Calculated properties

## In2AuAg in Fm-3m
PET-OMAD-S (machine-learned potential) results
E_f: -0.03 eV atom⁻¹

## HfPt2S2Se4 in C2/m
DFT (LDA) results
remark: doubtful: the gap is so narrow that the bands may be inverted
orientationally averaged effective hole mass (harmonic average): 0.383 m0